DFT results

| Compound | Symmetry | measured | Theory | Result |
|---|---|---|---|---|
| PaTe3 | Cmcm | - | rev-vdW-DF2 | calculated density 8.75 g/cc; energy relative to competing phases 34 meV atom⁻¹; D(E<sub>F</sub>) 0.94 per eV per atom |
| Rb<sub>2</sub>AgBiCl<sub>6</sub> (rubidium silver bismuth chloride) | I4/m | - | r2SCAN+rVV10 | calculated density 3.96 g/cc; energy relative to competing phases 12 meV atom⁻¹; E<sub>coh</sub> 3.12 eV atom⁻¹ |
| SrPdZn | Pnma | - | PBE | calculated density 6.28 g/cc; energy relative to competing phases -53 meV atom⁻¹; E<sub>coh</sub> 2.71 eV atom⁻¹; D(E<sub>F</sub>) 0.39 per eV per atom |
| EuIrGaSn | Amm2 | - | r²SCAN | calculated density 10.16 g/cc; energy relative to competing phases 31 meV atom⁻¹; E<sub>coh</sub> 4.51 eV atom⁻¹; D(E<sub>F</sub>) 0.71 per eV per atom |
| Cr2IrPt5 | Cmmm | - | PBE | calculated density 17.83 g/cc; energy relative to competing phases 22 meV atom⁻¹; E<sub>coh</sub> 5.63 eV atom⁻¹; D(E<sub>F</sub>) 1.12 per eV per atom |
| BaMg<sub>2</sub>Sb<sub>2</sub> | P-3m1 | density = 4.47 g/cm³ (Al2CaSi2 type, X-ray density) | r²SCAN | calculated density 4.38 g/cc; energy relative to competing phases -112 meV atom⁻¹; E<sub>coh</sub> 3.08 eV atom⁻¹ |
| EuRh<sub>3</sub>C | Pm-3m | - | r²SCAN | calculated density 10.71 g/cc; energy relative to competing phases 24 meV atom⁻¹; E<sub>coh</sub> 5.50 eV atom⁻¹; D(E<sub>F</sub>) 1.37 per eV per atom |
| LuTiSi | P4/nmm | - | r²SCAN | calculated density 7.11 g/cc; energy relative to competing phases -31 meV atom⁻¹; D(E<sub>F</sub>) 0.43 per eV per atom |
| Sr2PtCu3 | P6/mmm | - | r²SCAN | calculated density 7.01 g/cc; energy relative to competing phases 63 meV atom⁻¹; E<sub>coh</sub> 3.79 eV atom⁻¹; D(E<sub>F</sub>) 0.38 per eV per atom |
| CsKNaAs | F-43m | - | r²SCAN | calculated density 3.51 g/cc; E<sub>coh</sub> 1.80 eV atom⁻¹ |
| Zr<sub>5</sub>Os<sub>3</sub>C | P4/nmm | - | r²SCAN | calculated density 11.14 g/cc; E<sub>coh</sub> 7.35 eV atom⁻¹; D(E<sub>F</sub>) 0.44 per eV per atom |
| Ba<sub>2</sub>SbBSe<sub>5</sub> | C2 | - | r2SCAN+rVV10 | calculated density 4.70 g/cc; energy relative to competing phases 24 meV atom⁻¹; E<sub>coh</sub> 4.24 eV atom⁻¹ |
| TlGe<sub>3</sub>TaO<sub>9</sub> | P-6c2 | - | r2SCAN+rVV10 | calculated density 5.74 g/cc; energy relative to competing phases 49 meV atom⁻¹; E<sub>coh</sub> 5.54 eV atom⁻¹ |
| LaCoBN | P4/nmm | - | PBE | calculated density 7.17 g/cc; energy relative to competing phases -23 meV atom⁻¹; E<sub>coh</sub> 6.12 eV atom⁻¹; D(E<sub>F</sub>) 0.25 per eV per atom |
| K<sub>2</sub>CuNiF<sub>6</sub> | I4/mmm | - | r2SCAN+U | calculated density 3.99 g/cc; energy relative to competing phases 10 meV atom⁻¹ |
| Cs<sub>2</sub>KOsO<sub>6</sub> | P1 | - | r²SCAN | calculated density 4.04 g/cc; E<sub>coh</sub> 4.10 eV atom⁻¹ |